MnFeCo2 (space group P4/mmm), Pd as a dilute alloying solute by DFT (r2SCAN) => dilute heat of solution of Pd -0.11 eV, solution enthalpy ΔH_sol of Pd at the solid solubility limit 0.67 eV, change in supercell volume due to one Pd atom 7.6 Å³
FeSi2 (space group P4/mmm), Pd as a dilute alloying solute by DFT (r2SCAN) => dilute heat of solution of Pd 0.32 eV, solution enthalpy ΔH_sol of Pd at the solid solubility limit 1.30 eV, change in supercell volume due to one Pd atom 4.3 Å³
Fe3Co7 (space group C2/m), dilute Pd solute by DFT (r2SCAN) => dilute heat of solution of Pd 0.22 eV, solution enthalpy ΔH_sol of Pd at the solid solubility limit 0.30 eV, change in supercell volume due to one Pd atom 4.0 Å³
Ti3InC2 MAX phase, Pd as a dilute alloying solute by DFT (r2SCAN) => dilute heat of solution of Pd -0.57 eV, solution enthalpy ΔH_sol of Pd at the solid solubility limit 0.26 eV, change in supercell volume due to one Pd atom -5.0 Å³
Ti5Si4 (space group P4_12_12), Pd as a dilute alloying solute by DFT (r2SCAN) => dilute heat of solution of Pd -0.35 eV, solution enthalpy ΔH_sol of Pd at the solid solubility limit 0.67 eV, change in supercell volume due to one Pd atom -2.8 Å³
Nb5N6 (space group P6_3/mcm), Pd as a dilute alloying solute by DFT (r2SCAN) => dilute heat of solution of Pd 2.13 eV, solution enthalpy ΔH_sol of Pd at the solid solubility limit 2.23 eV, change in supercell volume due to one Pd atom 3.1 Å³
C54 TiSi2, Pd as a dilute alloying solute by DFT (r2SCAN) => dilute heat of solution of Pd -0.02 eV, solution enthalpy ΔH_sol of Pd at the solid solubility limit 1.00 eV, change in supercell volume due to one Pd atom -0.6 Å³, Pd–vacancy binding energy 0.82 eV
Nb2N3 (space group Pnma), Pd as a dilute alloying solute by DFT (r2SCAN) => dilute heat of solution of Pd 3.10 eV, solution enthalpy ΔH_sol of Pd at the solid solubility limit 3.10 eV, change in supercell volume due to one Pd atom 3.8 Å³